Simulation summary

According to r²SCAN+rVV10, a C atom (in C3H9OSi; bonded to 3 H and O) of the adsorbed product of the step O-H* + SiMe3(OMe) → O-SiMe2(OMe)* + CH4 on amorphous SiO2 with 4.1 OH per nm² (coverage 0.69 per nm²) (remark: one small patch, and a learned potential made the glass; the surface is metastable, as it has a lower form; the product may have lower forms) has an interatomic distance between bonded C and H atoms of 1.09 Å, an interatomic distance between bonded C and O atoms of 1.43 Å and a height h above the top non-H atom of the adsorbate-free slab of -0.5 Å.